Computed values

r2SCAN meta-GGA run on rhombohedral Be3Mn (R-3m) finished: largest atomic magnetic moment = 3.50 μ_B, volume magnetization μ0M = 0.00 T, spin polarization ratio at the Fermi energy (absolute value) = 0.00 %, energy advantage of parallel spin alignment over the best alternative arrangement = -145 meV per magnetic atom
r²SCAN+rVV10 run on monoclinic TiY2O7 (C2/m) finished: volume per atom = 13.3 Å³ per atom